r2SCAN gives the B_C–Cl_C complex in 4H-SiC (in its lowest form at each charge) (remark: not checked against measurements) an Ω_rel for q = +2 with E_F at the valence-band maximum of 15.4 Å³, a relaxation volume (charge state +2, electron reservoir at the CBM) of 16.1 Å³, a dE_f/dε_∥ ((001) biaxial strain, tension positive, charge state +2, E_F = E_VBM) of -484 meV/%, a dE_f/dε for uniaxial stress ∥ [100] (ε > 0 in tension, q = +2, E_F = E_VBM, min. over orientations) of -194 meV/% and a formation energy change per unit tensile strain under [100] uniaxial stress, highest value over orientations, q = +2, E_F at the valence band maximum of -192 meV/%.